Calculated properties

stannite Ag2CdGeSe4 [I-42m]
functional: HSE06
remark: doubtful: it includes the strain energy of another functional's geometry
energy of formation: -0.41 eV/atom

Na2LiCe3S6 [C2/m, no. 12]
functional: HSE06
energy of formation: -2.22 eV/atom